DFT results

Calculations on GaAl3P3As [Amm2, No. 38] with GGA-PBE yield a cell volume per atom of 21.7 Å3/atom. With DFT-LDA, we obtain for the (001) surface of Ruddlesden-Popper Ba2SnO4 [I4/mmm] (19.8 Å film) an electron affinity χ of 1.37 eV.